First-principles data

We ran DD-PBE0 on HSE06 geometries on a N-for-O substitution adjacent to a N-for-O substitution in monoclinic HfO2 (charge -1, spin 1/2, on the O site with 4 Hf at a mean 2.20 Å and the O site with 4 Hf at a mean 2.20 Å, about Ci symmetry, nucleus: O with 3 Hf at 2.04 to 2.12 Å, 4.29 Å from the atom with the most spin, mean of 2 alike) (remark: this charge is never the stable one) and found that its ¹⁷O isotropic hyperfine coupling constant is -2.06 MHz, its anisotropic ¹⁷O hyperfine coupling constant b (A∥ = a + 2b) is -0.77 MHz, its oxygen-17 quadrupole coupling constant (QCC) is -0.80 MHz and its Voronoi atomic spin population ρ is 0.004 electrons.
When an As-for-Al substitution in alpha-Al2O3 (R-3c) (charge -1, spin 1/2, about C3 symmetry, nucleus: O with 4 Al at 1.87 to 1.99 Å, 2.9 Å from the atom with the most spin, mean of 3 alike) is calculated with r²SCAN on HSE06 geometries (remark: in a test radical the isotropic part was over 25% off the all-electron value), the ¹⁷O isotropic hyperfine coupling constant is -23.5 MHz and the anisotropic ¹⁷O hyperfine coupling constant b (A∥ = a + 2b) is -3.97 MHz.